Calculated properties

| formula | method | remark | log10 of the backward rate constant in s⁻¹ (300 °C, per site at unit coverages) |
|---|---|---|---|
| reaction Mo((CH3)3CN)* + O* → Mo(CH3C(CH2)(CH3)N)* + OH* on Mo(110) | harmonic transition-state theory on rev-vdW-DF2 | this method missed its lab check on barriers; the barrier may be far too high, as the path may not begin at the reactant's lowest pose | 5.3 |